First-principles data

Within transition-state theory on rev-vdW-DF2//r2SCAN+rVV10, Mo(CO)6 adsorbed on a full inhibitor layer of acetic acid (bound by AcOH + OH* → C2H3O2* + H2O; 3.4 per nm²) on amorphous SiO2 with 4.1 OH per nm² (1.45 nm² cell) (remark: not checked against measurements; one patch of a glass that a learned potential made; the slab has a lower form; with estimated vibrations) is found to have an Arrhenius parameter E$_a$ of molecular desorption at 250 °C of 0.44 eV, a log10 of the rate constant for non-dissociative desorption in s⁻¹ at 150 °C of 11.2, a log10 of the rate constant for non-dissociative desorption in s⁻¹ at 250 °C of 12.2 and a log10 of the rate constant for non-dissociative desorption in s⁻¹ at 350 °C of 12.9.